First-principles data

Compound	Space group	Case	Method	Remark	Result
rutile tin dioxide	P4₂/mnm	indium-on-tin substitution adjacent to the hydrogen interstitial (In_Sn–Hᵢ), charge +1, spin 1/2, about C1 symmetry, nucleus: Sn with 6 O at 2.04 to 2.09 Å, 4.91 Å from the atom with the most spin	HSE	-	local spin population from Voronoi analysis 0.000 electrons
Rh(CH₂CHCH₂)(CO)₂* + O* → Rh(CH₂CHCH₂)(CO)* + CO₂* on Rh(111) (7.9 O/nm² precoverage)	-	1.01 nm² cell	r2SCAN+rVV10//rev-vdW-DF2	the same calculation in rev-vdW-DF2 missed its lab check on clean surfaces' barriers; the layer rearranges into a higher form than its reference, and a lower one may exist; the search may have missed a lower arrangement of the layer; the clean surface's value is doubtful; the slab's lower magnetic state isn't used	transition-state energy relative to that on the clean surface, both referenced to the gas phase 1.91 eV
bare (0001) surface of α-Al₂O₃	-	Cl atom (in Cl2OW; bonded to W, and to Al of the surface) of reacted WOCl4 (split into Cl2OW (on Al and O) and 2 × Cl (on Al)), coverage 0.73 per nm²	PBEsol ΔSCF on r2SCAN+rVV10 geometries	its lab check passed, but had no case like this; other products may be lower	Cl 2p3/2 BE (vs. E_vac of the adsorbate-free surface, one-point calibration to experiment) 204.99 eV
second transition state in the aqueous cleavage of the Si-H bond of Si(SiH3)(SnH3)(OH)-H (a cluster model of SiGeSn) by F⁻	-	3 further explicit waters, etchant at 1 mol/L, associative path; at this point: Si-H breaks and 3 H transfers	ωB97M-V/SMD//B3LYP-D4	-	Wiberg bond index of the Si–H bond to the leaving group 0.19; IAO atomic charge at the Si centre 1.01 e; IAO charge q(H) of the leaving atom -0.29 e
MoI₄ + HN(CH₃)₂ → Mo(N(CH₃)₂)I3 + HI (protonolysis, gas phase)	-	-	transition-state theory with Eckart tunneling on ωB97M-V//ωB97X-D3(BJ)	this method missed its lab check on rates	log₁₀ of the second-order rate constant (cm³ molecule⁻¹ s⁻¹) in the infinite-pressure limit at 100 °C -18.2; log₁₀ of the second-order rate constant (cm³ molecule⁻¹ s⁻¹) in the infinite-pressure limit at 200 °C -17.3; log₁₀ of the second-order rate constant (cm³ molecule⁻¹ s⁻¹) in the infinite-pressure limit at 300 °C -16.6; log₁₀ of the second-order rate constant (cm³ molecule⁻¹ s⁻¹) in the infinite-pressure limit at 400 °C -16.1
diamond cubic silicon	Fd3̄m	indium substitutional adjacent to the nickel interstitial (In_Si–Niᵢ), net spin 0 μB at charge +1 and 1 μB at charge 0	HSE	such barriers missed their lab check, and real ones can be far lower	Marcus electron-capture barrier, q = +1 1.93 eV; classical h⁺ capture barrier (CCD curve crossing, q_initial = 0) 0.00 eV; Eb (Marcus), hole capture, q = 0 0.00 eV
ZB gallium arsenide	-	sodium-on-gallium substitution (NaGa), charge -1, spin 1/2, about C3v symmetry, nucleus: As with 4 Ga at 2.45 to 2.46 Å, 3.59 Å from the atom with the most spin, mean of 3 alike	PBEsol on HSE06 geometries	-	⁷⁵As NQCC 4.80 MHz; local spin population from Voronoi analysis 0.044 electrons
In–Sb bond oxidation in InCl₂(H₂O)-SbH₂ (InSb cluster model) by aqueous Br₂	-	3 further explicit waters, etchant at 1 mol/L, multistep oxidation	LC-ωPBE-D3(BJ)/SMD//B3LYP-D4	this method missed its lab check; the vibrations don't confirm a saddle; includes the metal's uptake of water; the metal may hold too few waters	ΔG_TS2 relative to the free reactants (In-Sb breaking, T = 25 °C) -176.6 kJ/mol
dissociation of adsorbed IrF₆ into adsorbed IrF₅ and F on CO-precovered Ir(211) (7.3 CO per nm²)	-	1.09 nm² cell	harmonic transition-state theory on optB88-vdW//rev-vdW-DF2	the same calculation in rev-vdW-DF2 missed its lab check on clean surfaces' barriers; the layer has a lower arrangement that the search missed; the barrier may be too high, as the path starts above the reactants' lowest state; the layer rearranges into a higher form than its reference, and a lower one may exist; may be too fast, as any rise to the separated fragments isn't counted	log10 of the forward rate constant in s⁻¹ at 200 °C 4.7; log10 of the forward rate constant in s⁻¹ at 300 °C 6.0; log10 of the forward rate constant in s⁻¹ at 400 °C 7.0
AlH(CH3)2 adsorbed on Al-terminated γ-TiAl(110) precovered with 7.3 I per nm²	-	1.37 nm² cell	RPBE//rev-vdW-DF2	the layer has a lower arrangement that the search missed; the search may have missed a lower arrangement of the layer; may include a further rebuilding of the surface; a rough estimate, and no saddle; the path's top lies elsewhere	penetration barrier through the adlayer, relative to the gas-phase molecule 1.99 eV
HfO₂(1̄11) (monoclinic, hydroxylated, terminal OH 2.3/nm², bridging OH 2.3/nm²)	-	band of the bend of CH bonded to two C and Hf (the 5th highest in wavenumber of 6 such; 4 modes per cell) at the reacting site after the step O-H* + HfCp2Cl2 → O-Hf(C5H5)2Cl* + HCl, 1.3 nm² cell	r2SCAN+rVV10	such values missed their lab check in r2SCAN+rVV10; the product may have lower forms	harmonic freq. (intensity-weighted avg.) 941 cm-1; harmonic wavenumber ν̃ of the deuterated analogue (D instead of H) 750 cm-1
gaseous AlH(NMe3)	-	name: hydrido(trimethylamine)aluminium	G0W0@ωB97X-D3(BJ)//ωB97X-D3(BJ)	-	electron binding energy of occupied level 1, numbered downward from the highest with degenerate levels taken together 6.6 eV
gas-phase dissociative electron attachment e⁻ + TaCl4(hfac) → TaCl3(hfac)⁻ + Cl	-	hfac: hexafluoroacetylacetonato	B2GP-PLYP-D3(BJ)//ωB97X-D3(BJ)	not checked against measurements	thermodynamic threshold energy at 0 K 0.26 eV
2H-tungsten disulfide	-	nitrogen-on-sulfur substitution (NS), 2H polytype, at the measured lattice, charge 0, C3v symmetry, local vibrational mode: the 3rd highest of 3, mostly of atoms other than the defect's N, in a phonon gap	GGA-PBEsol	its lab check passed, but had no case like this	harmonic frequency ω 195 cm-1
bixbyite yttrium oxide	-	cobalt-on-yttrium substitution (CoY), charge +2, spin 3, on the Y site with 6 O at a mean 2.28 Å, about C1 symmetry, nucleus: O with 1 Co at 1.85 Å and 3 Y at 2.41 to 2.48 Å, 1.85 Å from the atom with the most spin	HSE	a lower, rearranged state exists	isotropic hyperfine interaction with the oxygen-17 nucleus -13.3 MHz; uniaxial hyperfine constant b of the oxygen-17 nucleus (A∥ = a + 2b) -3.14 MHz; ¹⁷O quadrupole coupling constant -3.14 MHz; asymmetry parameter of the electric-field-gradient (EFG) tensor 0.17; local spin population from Voronoi analysis 0.388 electrons; s-orbital spin population in the atom's PAW sphere 0.012 electrons
α-cristobalite SiO2(101) with 4.9 single silanols per nm²	-	reaction O-H* + SiH3(NsBu2) → O-SiH2(NsBu2)* + H2 (first ligand exchange; NsBu2 = di-sec-butylamido), 1.63 nm² cell	HSE06-D3(BJ)//r2SCAN+rVV10	-	computed energy gap of the unreacted thin slab including surface states 7.75 eV; highest occupied level of the slab relative to the vacuum level before the reaction -9.20 eV; lowest unoccupied energy level of the starting slab with respect to vacuum -1.44 eV; computed band gap Eg of the thin slab with surface states at the transition-state geometry 5.43 eV; computed E_gap (thin slab, incl. surface states, after reaction, any gas product removed) 5.59 eV; ε_HOMO of the product slab relative to the vacuum level after removal of any volatile product -6.50 eV